formula & symmetry & theory & result \\
\hline
Hf$_3$TaGa$_2$ & Fmm2 & r2SCAN & particle elongation (Gibbs–Wulff construction) 1.02; ECS flatness 1.056; area-weighted mean surface energy from the Wulff construction 2.16 J/m²; formation energy of a 5 nm nanoparticle -0.123 eV atom⁻¹; degree of sphericity of the equilibrium crystal habit 0.96 \\
Sr2MnAs2 & Ibam & r2SCAN+rVV10 & particle elongation (Gibbs–Wulff construction) 1.13; ECS flatness 1.26; Wulff area ratio A$_{hkl}$/A$_{total}$ for the dominant form 31 %; area-weighted mean surface energy from the Wulff construction 0.823 J/m²; formation energy of a 5 nm nanoparticle -1.007 eV atom⁻¹; degree of sphericity of the equilibrium crystal habit 0.92 \\